SevenNet-l3i5 (machine-learned potential) predicts that AlLa6SiZn4 [I4/mmm, tetragonal] has a formation energy from the elements of -0.38 eV/atom.
rVV10 gives Cl6PtSe2 [P-1, triclinic] a formation energy from the elements of -0.50 eV/atom.
DFT (LDA) predicts that Ge3Pb [I-42d, tetragonal] has a formation energy from the elements of 0.16 eV/atom.
r2SCAN+D3(BJ) predicts that C4CuN4Ni [Cmcm, orthorhombic] has a formation energy from the elements of 0.35 eV/atom.